Computed values

- ordered MoSe0.25Te1.75 (space group P3m1): rev-vdW-DF2 a 3.505 Å, cell parameter along the c axis 27.88 Å
- Ga2PAs (space group Pm), S substituting for As (site 1 of 3), 1 in 6: DFT (r2SCAN) a 6.837 Å, b lattice parameter 3.929 Å, cell parameter along the c axis 9.606 Å, mean dopant–neighbour distance over the 4 closest atoms 2.467 Å, relative change in volume per atom 0.267 %
- ordered Ta0.5Nb0.5Co3 (space group Fm-3m), substitutional Zr impurity at the Ta site, 1/4 substitution: DFT (r2SCAN) a 7.222 Å, mean dopant–neighbour distance over the 12 closest atoms 2.589 Å, relative change in volume per atom 0.793 %
- Hf2ZrTiO8 (space group I-42m): DFT (PBE) a 5.045 Å, cell parameter along the c axis 10.51 Å, calculated density 7.745 g cm⁻³, mean NN distance 1.983 Å, avg. distance from Hf to its 4 NNs 2.047 Å
- Ni2TlSe2 (space group I4/mmm), S substituting for Se, 1 in 10: DFT (PBEsol) a 3.797 Å, cell parameter along the c axis 13.11 Å, mean dopant–neighbour distance over the 4 closest atoms 2.187 Å, relative change in volume per atom -0.936 %
- MgSbF5 (space group P21/c), substitutional Fe impurity at the Mg site, 1/4 substitution: DFT (PBE) a 5.684 Å, b lattice parameter 10.17 Å, cell parameter along the c axis 8.220 Å, mean dopant–neighbour distance over the 6 closest atoms 2.102 Å, relative change in volume per atom 1.485 %
- copper, Pd substitutional, 1/27 substitution: DFT (PBE) a 3.647 Å, mean dopant–neighbour distance over the 12 closest atoms 2.608 Å, relative change in volume per atom 1.276 %
- SiGe (space group Ama2): DFT (r2SCAN) a 3.925 Å, b lattice parameter 11.09 Å, cell parameter along the c axis 7.847 Å, calculated density 3.917 g cm⁻³, mean NN distance 2.379 Å, shortest distance between non-H atoms 2.365 Å
- Ga2SbBi (space group R3m), substitutional Te impurity at the Bi site, 25% Te doping: DFT (PBE) a 4.482 Å, cell parameter along the c axis 22.11 Å, mean dopant–neighbour distance over the 4 closest atoms 2.821 Å, relative change in volume per atom 1.051 %
- Ti5Ge3 (space group P63/mcm), substitutional Hf impurity at the Ti site (8-fold site), 1/20 substitution: DFT (PBEsol) a 7.521 Å, cell parameter along the c axis 5.183 Å, mean dopant–neighbour distance over the 8 closest atoms 2.692 Å, relative change in volume per atom 1.292 %
- ordered Sc0.25In0.75N (space group Pm-3m): DFT (PBEsol) a 4.604 Å
- MnBiSbTe4 (space group R3m): PBE+D3(BJ) a 4.242 Å, cell parameter along the c axis 40.10 Å, calculated density 7.141 g cm⁻³, mean NN distance 2.951 Å, average interlayer distance d 13.37 Å
- Sc2InN3 (space group P-3m1), Pb substituting for In, 1 in 6: DFT (PBEsol) a 3.226 Å, cell parameter along the c axis 15.65 Å, mean dopant–neighbour distance over the 6 closest atoms 2.329 Å, relative change in volume per atom 0.840 %
- ordered VSSe0.5Te0.5 (space group P3m1), substitutional Sc impurity at the vanadium site (next to 3 Se and 3 Te), 25% Sc doping: PBE+D3(BJ) a 3.300 Å, cell parameter along the c axis 12.54 Å, mean dopant–neighbour distance over the 6 closest atoms 2.774 Å, relative change in volume per atom 5.935 %
- YLuTa2O8 (space group C2): DFT (r2SCAN) a 6.966 Å, b lattice parameter 10.91 Å, cell parameter along the c axis 5.052 Å
- ordered Hf2In0.5Al0.5C (space group P-6m2), substitutional Zn impurity at the In site, 1/4 substitution: DFT (PBE) a 3.290 Å, cell parameter along the c axis 14.61 Å, mean dopant–neighbour distance over the 12 closest atoms 3.201 Å, relative change in volume per atom -0.745 %
- ordered Nb0.25Ta0.75O2 (space group P4/mmm), substitutional Sc impurity at the Nb site, 1/4 substitution: DFT (PBE) a 3.542 Å, cell parameter along the c axis 10.01 Å, mean dopant–neighbour distance over the 8 closest atoms 2.229 Å, relative change in volume per atom -0.044 %
- Ta3Ga2 (space group P4/mbm), substitutional Al impurity at the Ga site, 1/12 substitution: DFT (PBE) a 6.928 Å, cell parameter along the c axis 3.517 Å, mean dopant–neighbour distance over the 9 closest atoms 2.686 Å, relative change in volume per atom 0.081 %
- AlVSe4 (space group I-4): DFT (PBEsol) a 5.460 Å, cell parameter along the c axis 10.13 Å
- Ga3As2Sb (space group C2): DFT (PBEsol) a 12.98 Å, b lattice parameter 5.799 Å, cell parameter along the c axis 8.235 Å, calculated density 5.429 g cm⁻³, mean NN distance 2.483 Å, conventional unit cell angle β 108.4 degrees
- ordered In0.5Al0.5P0.75As0.25 (space group Pm): DFT (r2SCAN) a 7.013 Å, b lattice parameter 4.049 Å, cell parameter along the c axis 7.042 Å
- InSe, sheet: DFT (PBE) a 4.111 Å, b lattice parameter 5.991 Å, mean NN distance 2.687 Å, thickness between the outermost atoms 3.390 Å, avg. distance from Se to its 3 NNs 2.700 Å
- ordered BeAl1.5Ga0.5O4 (space group Pm), substitutional Si impurity at the Al site (site 2 of 3), 1/9 substitution: DFT (PBE) a 7.632 Å, b lattice parameter 2.955 Å, cell parameter along the c axis 7.704 Å, mean dopant–neighbour distance over the 4 closest atoms 1.651 Å, relative change in volume per atom -0.087 %
- GeBi2Te4, two-dimensional crystal: DFT (PBE) a 4.336 Å, thickness between the outermost atoms 11.32 Å